First-principles data

Formula & Case & Theory & Remark & pKa (25 °C) \\
\hline
dissociation of aqueous [Fe(C$_6$H$_5$N$_3$)(H$_2$O)$_5$]²⁺ into [Fe(C$_6$H$_4$N$_3$)(H$_2$O)$_5$]⁺ and H⁺ & ligand, in any protonation state: benzotriazole & r2SCAN-D4/SMD//B3LYP-D4 with 12 explicit outer waters & the same calculation in ωB97M-V/SMD missed its lab check; the method's mean absolute error on like measurements is 2.6 log units & 2.1 \\
equilibrium HCO$_3$⁻(aq) ⇌ CO$_3$²⁻(aq) + H⁺(aq) & ligand, in any protonation state: carbonate & PBE0-D3(BJ)/SMD//B3LYP-D4 with no outer waters and a literature proton hydration energy & the same calculation in ωB97M-V/SMD missed its lab check; the method's mean absolute error on like measurements is 3.8 log units & 20.5 \\